compound; space group; system; functional; result
cubic RuSi15C16; I-43m; -; r²SCAN; net magnetic moment μ 0.00 μ_B/atom
orthorhombic Hf4ZnN2; Cmcm; -; r2SCAN+rVV10; "crystallographic density Dx 12.99 g/cc; formation energy ΔEcp relative to the most competing phases 9 meV per atom; crystal binding energy relative to isolated atoms 6.72 eV per atom; total DOS at the Fermi energy 0.26 per eV per atom"
monoclinic Gd2W2O9; P2_1/c; -; r²SCAN; "rigidity modulus 59 GPa; Young's modulus E 153 GPa"
α-Al2O3; -; Be substitutional on Al; the study of a defect (r2SCAN, along one configuration coordinate); "FWHM of the defect emission band at 300 K 0.83 eV; defect electron-phonon coupling strength (Huang-Rhys S) 17.8"
(041)-oriented orthorhombic UFeB4 surface; Pbam; -; r2SCAN+rVV10; E_vac − EF 3.73 eV
rhombohedral LiBe4P3; R-3m; -; r²SCAN; average volume per atom 13.3 A^3/atom
(210)-oriented tetragonal Hg4BeSe5 surface; I-4; -; r2SCAN+rVV10; "semilocal IP 5.57 eV; electron affinity (semilocal DFT) 5.37 eV"
tetragonal Hf2TaGe2; P4/mbm; -; r²SCAN; ΔEf -0.70 eV per atom